{"compound": "Sn₃ZrS₈", "space_group": "P-3m1", "method": "LDA", "hole effective mass (harmonic mean over directions) [m₀]": 0.671}
{"compound": "Al₄GaP₅", "space_group": "Imm2", "system": "uniaxial strain ε = -1% along [010]", "method": "LAK", "calculated Eg [eV]": 2.28}
{"compound": "Zn₅Se₂Te₃", "space_group": "I-4m2", "system": "uniaxial strain ε = -1.5% along [001]", "method": "Stillinger-Weber (force field)", "volume per atom [Å3/atom]": 26.0}
{"compound": "Ge₂SiC", "space_group": "Pmm2", "method": "GFN1-xTB (tight binding)", "D(E) averaged from about 0.2 eV below to about 0.2 eV above EF [states/eV per atom]": 0.303}
{"compound": "Mo2Se3Te", "space_group": "Imm2", "method": "r2SCAN+D3(BJ)", "lattice parameter along the a axis [angstrom]": 3.359, "b lattice parameter [angstrom]": 26.71, "unit-cell parameter c [angstrom]": 5.811, "D_calc [g/cm^3]": 7.088, "average nearest-neighbour interatomic distance [angstrom]": 2.559, "shortest Se–neighbor distance in the first coordination shell [angstrom]": 2.519}
{"compound": "LiCuS", "space_group": "P63/mmc", "system": "+1% biaxial strain in the (0001) plane", "method": "r2SCAN", "electron effective mass [m₀]": 0.21}
{"compound": "ZnHg₂CdTe₄", "space_group": "Pmm2", "system": "under uniaxial strain of +2.4% in the [001] direction, other dimensions fixed", "method": "r2SCAN", "average nearest-neighbour interatomic distance [angstrom]": 2.767, "shortest Hg–neighbor distance in the first coordination shell [angstrom]": 2.860, "distance from Hg to its farthest first-shell neighbor [angstrom]": 2.864}
{"compound": "Ba₂Si", "space_group": "Fm-3m", "system": "ε_biax = -1.5% in the (001) plane", "method": "CHGNet 0.3.0+D3(BJ) (machine-learned potential)", "volume per atom [Å3/atom]": 39.6}
{"compound": "TaHfSrBaO₆", "space_group": "F-43m", "method": "PBE", "D(E) averaged from about 0.2 eV below to about 0.2 eV above EF [states/eV per atom]": 0.205}
{"compound": "Ca3ReH7", "space_group": "P63/mmc", "method": "PET-OMat-S (machine-learned potential)", "remark": "without LO-TO splitting", "highest optical phonon frequency at Γ [cm⁻¹]": 1717}
{"compound": "NbMnS₄", "space_group": "P-6m2", "method": "LDA", "remark": "not the ground state", "D(E) averaged from about 0.2 eV below to about 0.2 eV above EF [states/eV per atom]": 0.709, "spin polarization near the Fermi level [%]": 26.28, "maximum site-projected spin moment [μB]": 1.116}
{"compound": "NiCoO₂", "space_group": "R-3m", "system": "ε_biax = -2.4% in the (0001) plane", "method": "PBEsol", "magnetization M [μB per atom]": 0.25}